DFT results

UNi4P2 (P42/mnm) by r2SCAN meta-GGA → formation energy per atom -0.73 eV per atom
CsTe$_{4}$ (P2$_{1}$/c) by HSE06 hybrid DFT → formation energy per atom -0.45 eV per atom
MgSiO$_{3}$ (P-1) by r2SCAN meta-GGA → formation energy per atom -2.97 eV per atom [observed: MgSiO3 (enstatite, Pbca): formation enthalpy -1548.9 kJ/mol (298 K)]
alpha-Zn$_{3}$V$_{2}$O$_{8}$ by r2SCAN0 → formation energy per atom -2.20 eV per atom
Zn$_{3}$Ta$_{2}$O$_{8}$ (C2/c) by r2SCAN meta-GGA → formation energy per atom -2.44 eV per atom
Sc$_{2}$BiAs (P6$_{3}$/mmc) by r2SCAN+rVV10 → formation energy per atom -1.22 eV per atom
In2Mo3O12 (Pbcn) by r2SCAN meta-GGA → formation energy per atom -2.04 eV per atom
Au$_{2}$SnTe$_{2}$S (Cmc2$_{1}$) by r2SCAN+rVV10 → formation energy per atom -0.05 eV per atom
K2AgRhBr6 (P-3m1) by r2SCAN+rVV10 → formation energy per atom -1.07 eV per atom
2H delafossite AgAlO$_{2}$ by r2SCAN meta-GGA → formation energy per atom -2.18 eV per atom
Pb$_{2}$ZrTiO$_{6}$ (P4mm) by r2SCAN meta-GGA → formation energy per atom -2.62 eV per atom
Nb$_{5}$B$_{6}$ (Cmmm) by r2SCAN meta-GGA → formation energy per atom -0.84 eV per atom
Hf$_{8}$RuTe$_{6}$ (Pmmn) by r2SCAN meta-GGA → formation energy per atom -0.75 eV per atom
Fe$_{2}$Co$_{2}$Al$_{7}$ (I4/mmm) by r2SCAN meta-GGA → formation energy per atom -0.34 eV per atom
Mg$_{2}$In$_{2}$S$_{5}$ (P-3m1) by rev-vdW-DF2 → formation energy per atom -1.01 eV per atom
Ca4Cu3Ga (Pmm2) by r2SCAN+rVV10 → formation energy per atom -0.18 eV per atom